Task: estimate the PET-OMat-S (machine-learned potential) result for a (11-20)-oriented surface of RuRhCoAl (space group P3m1) (8.2 Å film).
Answer: specific surface energy 2.1 J m⁻²